Simulation summary

| Crystal | Space group | Theory | Result |
|---|---|---|---|
| Co<sub>2</sub>LiOF<sub>3</sub> | R3m, No. 160 | PBE+U | formation energy -2.25 eV/atom |
| Be3Mg | P-6m2 | MACE-MPA-0 (machine-learned potential) | volume 11.3 Å³/atom |